DFT results

HfSe2, sheet, +0.8% biaxial strain in its plane / GGA-PBEsol / mean distance to the nearest neighbour: 2.660 Å / height between the outermost atoms: 3.113 Å / shortest distance from Hf to its first shell of neighbours: 2.660 Å / longest distance from Hf to its first shell of neighbours: 2.660 Å
Zn<sub>5</sub>CdS<sub>3</sub>Se<sub>3</sub> (P3m1), +2.25% shear strain between [1-100] and [11-20] / MACE-MPA-0 (machine-learned potential) / energy relative to the unstrained cell: 1.068 meV/atom / shear stress: 0.662 GPa